| Formula | Case | Method | Remark | ⁷¹Ga C_Q [MHz] |
|---|---|---|---|---|
| amorphous InGaZnO4 (cooled at 270 K/ps) | Ga atom (bonded to 5 O at 1.89 to 1.99 Å), defect-free, quenched sample 4 | HSE06 on r²SCAN geometries | such values missed their lab check; a learned potential made the glass | 15.0 |